Task: estimate the r2SCAN result for a single aluminum atom adsorbed on the Al/Li-terminated (110) facet of Al₃Li in the L12 phase (topmost atoms moved to the most favorable positions found, as-cut periodicity retained) (remark: not checked against measurements; its lowest form is Al on Li's site plus Li adatom; this form of the face wouldn't be stable in equilibrium).
Answer: jump attempt frequency across [001] in Vineyard's harmonic transition state theory 7.8 THz and size of the imaginary frequency along the reaction coordinate at the transition state, jump across [001] 2.2 THz

Task: estimate the PBE0-D3(BJ) result for gaseous WI6.
Answer: magnitude of the dipole moment 0.01 D, HOMO level -7.17 eV, calculated HOMO-LUMO separation 2.15 eV, zero-point energy (ZPE) 9.4 kJ mol⁻¹, molar entropy under standard conditions of pressure, 298 K 518 J/(mol K) and harmonic wavenumber of the strongest infrared band 182 cm^-1

Q: What does HSE06 give for an oxygen vacancy defect (VO) in beta-Ga₂O₃ (charge +1, spin 1/2, on the O site with 3 Ga at a mean 1.91 Å, about Cs symmetry, nucleus: Ga with 5 O at 1.90 to 2.03 Å, 3.49 Å from the atom with the most spin, mean of 2 alike) (remark: this charge is never the stable one)?
A: The e²qQ/h for ⁶⁹Ga is 28.6 MHz, the η_Q is 0.37, the Voronoi spin population of the atom is 0.070 electrons, the s-orbital spin population in the atom's PAW sphere is 0.005 electrons, the p-orbital spin population in the atom's PAW sphere is 0.007 electrons and the N_d↑ − N_d↓ in the atom's PAW sphere is 0.005 electrons.

Task: estimate the PBEsol on HSE06 geometries result for interstitial H (charge -1; 5.4 Å into the amorphous Al2O3 from the interface; nearest its centre are H at 0.0 Å, Al at 1.6 Å and Al at 1.9 Å) in a stack of Al₂O₃ on SiO₂ (both amorphous) (remark: atoms' shifts narrowly missed their lab check; one small model of the interface; includes a wider rearrangement of the stack; atoms move off their sites).
Answer: defect-induced initial-state ΔE_B(Al 2p) for one atom at a distance of 1.6 Å from the defect center -1.03 eV, defect-induced initial-state ΔE_B(Al 2p) for one atom at a distance of 1.9 Å from the defect center -0.83 eV, defect-induced initial-state ΔE_B(O 1s) for one atom at a distance of 2.4 Å from the defect center -0.81 eV, defect-induced initial-state ΔE_B(O 1s) for one atom at a distance of 2.5 Å from the defect center -1.28 eV, defect-induced initial-state ΔE_B(O 1s) for one atom at a distance of 2.6 Å from the defect center -0.34 eV and defect-induced initial-state ΔE_B(O 1s) for one atom at a distance of 2.7 Å from the defect center -0.72 eV

Task: estimate the r²SCAN+rVV10 result for the reaction N-H* + MoCl5 → N-MoCl4* + HCl at a full inhibitor layer of 2,2,6,6-tetramethyl-3,5-heptanedione (enol) (bound by Hthd + NH2* → C11H19O2* + NH3; 1.7 per nm²) on amorphous Si₃N₄, surface groups: 4.3 NH₂/nm² + 4.3 NH/nm² (A = 1.16 nm² per cell) (remark: not checked against measurements; a higher saddle may lie on the way; from a constrained structure, not a true saddle; its edge-sharing tetrahedra may be unusually reactive; one patch of a glass that a learned potential made; the slab has a lower form).
Answer: transition-state energy relative to the separated reactants 0.93 eV and shift of the transition-state energy by the inhibitor, inhibited less uninhibited surface, each at its best site 1.93 eV

Q: What does PBE0-D3(BJ) give for the gas-phase reaction ReCp(CO)2(NCMe) → ReCp(CO)(NCMe) + CO (NCMe: acetonitrile)?
A: The Re-C internuclear distance to the outgoing ligand in the undissociated reactant is 1.891 Å, the Σ(Wiberg-Mayer bond orders) to the leaving ligand is 1.25, the compliance-based force constant of the bond that breaks is 407 N/m, the net charge on the dissociating ligand in the undissociated reactant from Bader analysis is -0.38 e and the electronic dissociation energy with fragments kept at their geometries in the reactant is 342 kJ mol⁻¹.

Q: What does rev-vdW-DF2 give for the reaction HI* → H* + I* on Al-terminated γ-TiAl(110) (remark: this method missed its lab check; the path may rise further; only an estimate, as no saddle converged)?
A: The reaction barrier measured from the adsorbed reactant is 0.08 eV and the E_a,app (from the gas-phase reactant) is -0.22 eV.

Q: What does r²SCAN on r²SCAN+rVV10 geometries give for the reaction Si-CH3 + HBr → Si-Br + CH4 of one molecule with one Si-CH3 bond in organosilicate glass (SiCOH) with two methyl groups to three Si (modelled as Si27C18O45H54) (at one 1.85 Å bond picked for a low transition state, with the attacked Si bonded to 3 O and 1 C, and the leaving C to 3 H and 1 Si at angles of 110°, 111° and 112° to the bond) (remark: barely checked against measurements; the glass is a bond-switching model; probably about 0.2 eV too low, to judge by coupled cluster on molecules)?
A: The ΔE‡ (relative to the separated gas molecule and glass) is 1.47 eV and the activation energy E_a from the lowest-energy pre-reaction state at the bond is 1.55 eV.